Computed values

Calculations on Zr4Ag4AlGa3 (space group Imm2, orthorhombic) with SevenNet-l3i5 (machine-learned potential) yield a mean atomic volume of 19 Å^3/atom.
With HSE06, we obtain for Ag2In2SeS3 (space group C2, monoclinic) a mean atomic volume of 26 Å^3/atom.
With r2SCAN, we obtain for Al2BiSe (space group R-3m, rhombohedral) a mean atomic volume of 23 Å^3/atom.
Calculations on Nb8Cr (space group I4/mmm, tetragonal) with HSE06 yield a mean atomic volume of 17 Å^3/atom.
With rev-vdW-DF2, we obtain for Te2Se (space group R3m, rhombohedral) ((0001)-plane biaxial strain: +1.2%) a mean atomic volume of 31 Å^3/atom.
Calculations on Sr4Te3 (space group R-3m) with r2SCAN-L yield a mean atomic volume of 41 Å^3/atom.
Calculations on In4AlP5 (space group R3m) with PBEsol yield a mean atomic volume of 24 Å^3/atom.
With r2SCAN, we obtain for Pd2Cu2InSn (space group I4mm, tetragonal) ((110)-plane biaxial strain: +1.6%) a mean atomic volume of 17 Å^3/atom.